DFT results

When Au2Bi (Fd-3m) (at 6 GPa) is calculated with DFT-LDA, the density of states within about 0.2 eV of the Fermi level is 0.218 states/eV per atom.
We ran DFT (PBEsol) on CaZn5 (P6/mmm) and found that its density of states within about 0.2 eV of the Fermi level is 0.333 states/eV per atom, its Drude plasma energy (mean over directions) is 6.229 eV, its Drude plasma energy (in the basal plane) is 5.893 eV, its Drude plasma energy (along c) is 6.851 eV, its resistivity times mean free path, ρλ (mean over directions) is 11.74 10⁻¹⁶ Ω m² and its resistivity times mean free path, ρλ (in the basal plane) is 12.38 10⁻¹⁶ Ω m².
We ran DFT (PBE) on HfTa2C3 (P-3m1) and found that its density of states within about 0.2 eV of the Fermi level is 0.265 states/eV per atom.
We ran r2SCAN meta-GGA on CuIr (P4/mmm) and found that its density of states within about 0.2 eV of the Fermi level is 1.453 states/eV per atom and its mean Fermi velocity is 3.559 10⁵ m/s.
When MoSi2-type Ti2Pd is calculated with DFT (PBEsol), the density of states within about 0.2 eV of the Fermi level is 0.617 states/eV per atom, the mean Fermi velocity is 4.159 10⁵ m/s, the Drude plasma energy (mean over directions) is 4.524 eV, the Drude plasma energy (in the basal plane) is 4.763 eV, the Drude plasma energy (along c) is 4.004 eV and the resistivity times mean free path, ρλ (mean over directions) is 11.18 10⁻¹⁶ Ω m².
When ZrNbC (R3m) is calculated with AM05, the density of states within about 0.2 eV of the Fermi level is 0.683 states/eV per atom and the mean Fermi velocity is 3.760 10⁵ m/s.
We ran DFT (PBEsol) on Li2RhAl (F-43m) (on the lattice of Li2AgAl) and found that its density of states within about 0.2 eV of the Fermi level is 0.371 states/eV per atom and its mean Fermi velocity is 7.096 10⁵ m/s.
When TiWN (P4/nmm) is calculated with DFT (PBE), the density of states within about 0.2 eV of the Fermi level is 0.856 states/eV per atom.
We ran DFT (PBEsol) on B2 ScCd and found that its density of states within about 0.2 eV of the Fermi level is 1.072 states/eV per atom, its mean Fermi velocity is 3.250 10⁵ m/s, its Drude plasma energy (mean over directions) is 4.158 eV and its resistivity times mean free path, ρλ (mean over directions) is 11.27 10⁻¹⁶ Ω m².
We ran r2SCAN meta-GGA on titanium hydride (P42/mnm) and found that its density of states within about 0.2 eV of the Fermi level is 0.296 states/eV per atom, its Drude plasma energy (mean over directions) is 2.252 eV, its Drude plasma energy (in the basal plane) is 2.292 eV, its Drude plasma energy (along c) is 2.171 eV, its resistivity times mean free path, ρλ (mean over directions) is 32.61 10⁻¹⁶ Ω m² and its resistivity times mean free path, ρλ (in the basal plane) is 30.94 10⁻¹⁶ Ω m².
When PtAl (I41/amd) is calculated with PBE+SOC, the density of states within about 0.2 eV of the Fermi level is 0.201 states/eV per atom and the mean Fermi velocity is 9.437 10⁵ m/s.
When NbTa (Pm-3m) is calculated with DFT-LDA, the density of states within about 0.2 eV of the Fermi level is 1.418 states/eV per atom, the mean Fermi velocity is 5.545 10⁵ m/s, the shear modulus (Hill average) is 50.05 GPa, the Young's modulus (Hill average) is 138.8 GPa, the elastic constant C11 is 289.1 GPa and the elastic constant C12 is 161.9 GPa.
When hcp Cd (P63/mmc) is calculated with vdW-DF-C09, the density of states within about 0.2 eV of the Fermi level is 0.268 states/eV per atom and the mean Fermi velocity is 12.36 10⁵ m/s.
When Tl (P63/mmc) (at 0.5 GPa) is calculated with LDA (VWN), the density of states within about 0.2 eV of the Fermi level is 0.424 states/eV per atom and the mean Fermi velocity is 11.06 10⁵ m/s.
When TaVC2 (P3m1) (on the lattice of TaSiC2) is calculated with DFT-LDA, the density of states within about 0.2 eV of the Fermi level is 0.811 states/eV per atom and the mean Fermi velocity is 3.088 10⁵ m/s.
When Nb3Ag (Cmmm) is calculated with DFT (PBEsol), the density of states within about 0.2 eV of the Fermi level is 0.727 states/eV per atom, the mean Fermi velocity is 4.492 10⁵ m/s, the Drude plasma energy (mean over directions) is 5.690 eV and the resistivity times mean free path, ρλ (mean over directions) is 9.496 10⁻¹⁶ Ω m².
When Na (Im-3m) is calculated with vdW-DF2, the density of states within about 0.2 eV of the Fermi level is 0.423 states/eV per atom, the mean Fermi velocity is 11.52 10⁵ m/s, the Drude plasma energy (mean over directions) is 6.287 eV and the resistivity times mean free path, ρλ (mean over directions) is 13.74 10⁻¹⁶ Ω m². Experiment gives it a plasma energy of 5.71 eV (bcc, optical).
When rock-salt indium monotelluride (at 1.5 GPa) is calculated with WC+SOC, the density of states within about 0.2 eV of the Fermi level is 0.454 states/eV per atom and the mean Fermi velocity is 10.17 10⁵ m/s.
When rutile-type rhodium dioxide (-1.5% biaxial strain in the (110) plane) is calculated with PBEsol+SOC, the density of states within about 0.2 eV of the Fermi level is 0.576 states/eV per atom.
We ran DFT (PBE) on rock-salt scandium antimonide and found that its density of states within about 0.2 eV of the Fermi level is 0.180 states/eV per atom, its mean Fermi velocity is 6.469 10⁵ m/s, its Drude plasma energy (mean over directions) is 2.809 eV and its resistivity times mean free path, ρλ (mean over directions) is 42.02 10⁻¹⁶ Ω m².
When Ta2RuAl (I4/mmm) (on the lattice of Ta2RuCu) is calculated with r2SCAN meta-GGA, the density of states within about 0.2 eV of the Fermi level is 0.898 states/eV per atom, the mean Fermi velocity is 4.394 10⁵ m/s, the Drude plasma energy (mean over directions) is 6.199 eV, the Drude plasma energy (in the basal plane) is 5.615 eV, the Drude plasma energy (along c) is 7.228 eV and the resistivity times mean free path, ρλ (mean over directions) is 6.883 10⁻¹⁶ Ω m².
We ran optB88-vdW on LaAl2 (Fd-3m) (on the lattice of CaAl2) and found that its density of states within about 0.2 eV of the Fermi level is 0.628 states/eV per atom.
When BaAu2 (P6/mmm) is calculated with DFT-LDA, the density of states within about 0.2 eV of the Fermi level is 0.335 states/eV per atom and the mean Fermi velocity is 6.090 10⁵ m/s.
When 4H-Ag (P63/mmc) (-1.5% biaxial strain in the (0001) plane) is calculated with DFT-LDA, the density of states within about 0.2 eV of the Fermi level is 0.263 states/eV per atom, the mean Fermi velocity is 14.03 10⁵ m/s and the mean in-plane stress, positive in tension is -4.349 GPa.